According to hybrid DFT (HSE06), Br₂Li₅N in Immm has a mean atomic volume of 17.1 Å³/atom.